DFT results

[LAK] Cu4NaS4 (P-3m1), relaxed using the r2SCAN functional: ballistic-limit conductance per cross-sectional area, current crossing the (0001) plane = 0.0216 ×10¹⁵ S/m², ballistic-limit conductance per cross-sectional area, current crossing the (10-10) plane = 0.342 ×10¹⁵ S/m², ballistic-limit conductance per cross-sectional area, current crossing the (11-20) plane = 0.342 ×10¹⁵ S/m², ballistic-limit conductance per cross-sectional area, current crossing the (10-11) plane = 0.330 ×10¹⁵ S/m²